Within HSE06 hybrid DFT, an O vacancy plus H close to the interface between Al$_{2}$O$_{3}$ and the (0001) face of GaN (4.8 Å into the amorphous Al2O3 from interface 1, the Ga face, (0001), of GaN against Al2O3) (remark: one site in one model; includes a wider rearrangement of the stack; the defect moves or rebonds away from this site; a lower structure may be missing; the passivant doesn't stay bonded at the defect; not checked against measurements) is found to have a binding energy (positive if bound) relative to interstitial H 5.1 Å into the amorphous Al2O3 (Fermi level at the VBM of GaN) of -1.38 eV and a binding energy (positive if bound) relative to interstitial H 5.1 Å into the amorphous Al2O3 (Fermi level at mid-gap of GaN) of -1.38 eV.